Computed values

Q: What does PET-OMAD-S (machine-learned potential) give for WO₃ (Pm3̄m) (-0.5% biaxial strain in the (001) plane)?
A: The energy relative to the unstrained structure is 1.420 meV per atom and the average of the two in-plane principal stresses (tension taken as positive) is -3.353 GPa.

Q: What does rev-vdW-DF2 give for BN (P-6m2) (+1.5% biaxial strain in the (0001) plane)?
A: The energy relative to the unstrained structure is 12.76 meV per atom and the average of the two in-plane principal stresses (tension taken as positive) is 15.20 GPa.